DFT results

crystal, symmetry, case, theory, Rh magnetic moment in the lowest-energy configuration [μB], ground-state relaxation volume [Å3], shortest Rh-Ti distance in the lowest-energy state [Å]
hexagonal Ti, "P63/mmc, no. 194", "vacancy-assisted Rh migration, on the Ti sublattice, in a pair with one Ti vacancy", DFT-r2SCAN, 0.02, -11.9, 2.62